Simulation summary

## NaSr₂IrO₆ (P2₁/c, #14)
DFT-r2SCAN results
energy to give off O2: 0.69 eV per molecule
mass that the first step gives off as O2: 1.8 %

## Bi₄W₂TeO₁₅ (P1, #1)
r²SCAN+U results
remark: the crystal is unstable
energy to give off O2: 0.45 eV per molecule

## Ba₂NiIrO₆ (P6̄m2, #187)
r²SCAN+U results
remark: the crystal is unstable
energy to give off O2: 2.75 eV per molecule

## NaCu₂Ta₄O₁₂ (Immm, #71), species: O2, start: crystal
DFT-r2SCAN results
remark: the crystal is unstable
energy to give off O2: 2.16 eV per molecule

## BaLa₂Cu₂O₇ (I4/mmm, #139)
DFT-r2SCAN results
remark: the crystal is unstable
energy to give off O2: 1.39 eV per molecule

## Cu2Ti3Ta2O13 (C2/c)
r²SCAN+U results
remark: the crystal is unstable
energy to give off O2: 2.82 eV per molecule

## PrPa₂O₆ (P3̄m1, #164)
DFT-r2SCAN results
energy to give off O2: 11.56 eV per molecule
mass that the first step gives off as O2: 4.6 %

## Hg₂Ti₃Ta₂O₁₃ (C2/c, #15)
r²SCAN+U results
remark: the crystal is unstable
energy to give off O2: 1.39 eV per molecule

## Pd₃Ti₂Ta₂O₁₂ (C2/m, #12)
r²SCAN+U results
remark: the crystal is unstable
energy to give off O2: 1.16 eV per molecule

## KAg3O4 (Pm-3n)
DFT-r2SCAN results
remark: the crystal is unstable
energy to give off O2: 0.03 eV per molecule

## Rb₃IrO₅ (Cmcm, #63)
DFT-r2SCAN results
energy to give off O2: 1.75 eV per molecule
mass that the first step gives off as O2: 3.0 %

## Ba2NiNbO6 (Fm-3m)
r²SCAN+U results
remark: the crystal is unstable
energy to give off O2: -0.16 eV per molecule